DFT results

Compound	Space group	System	Theory	Remark	Result
ScGe2SbTe5	P3m1	-	r2SCAN	doubtful: it includes the strain energy of another functional's geometry	formation energy per atom -0.4 eV atom⁻¹
Ga2AlN3	P3m1	P3m1 order with 17% unlike pairs	r2SCAN+rVV10	doubtful: it includes the strain energy of another functional's geometry	energy per atom referenced to the P3m1-ordered phase with 33% unlike pairs -0.683 meV/atom
ordered W0.5Mo0.5O3	P4/mmm	-	PBE	-	formation energy per atom -2.0 eV atom⁻¹
TiNb3Ta2C6	Pm	-	LDA	doubtful: it includes the strain energy of another functional's geometry	formation energy per atom -0.8 eV atom⁻¹
SbOF (antimony(III) oxide fluoride)	Pna2_1	-	HSE06@PBE	-	computed lowest direct band-gap energy E_dir 4.807 eV
Cu3TeS3Cl	R3m	(10-10) plane strained biaxially by -0.8%	PBE+D3(BJ)	-	electron effective mass m* 0.35 m0
SnSe2 (stannic selenide)	-	two-dimensional crystal, uniaxial strain of +2.4% in the sheet plane, transverse to the shortest primitive vector	PBE	-	computed bandgap energy 0.7 eV
ordered In1.5Al0.5O3	R3	-	HSE06@PBE	-	computed bandgap energy 3.5 eV